## melt-quenched amorphous InGaZnO4 (quench rate 270 K/ps), Ga atom (bonded to 5 O; 2.71 Å from the defect) at interstitial H (charge +1; as a hydroxyl; nearest metals Ga at 2.5 Å, Zn at 2.5 Å, Ga at 2.7 Å, Ga at 3.4 Å and In at 3.4 Å)
LAK on r²SCAN geometries results
remark: such values missed their lab check; a learned potential made the glass
⁷¹Ga QCC (C_Q): -10.0 MHz